Computed values

compound  space group  theory  remark  result
Ba2LuAsO6  Fm-3m  r2SCAN-L  -  mean electron effective mass 0.39 m_e
WHf3O8  P-6m2  rVV10  without LO-TO splitting  highest zone-center phonon frequency 695 cm-1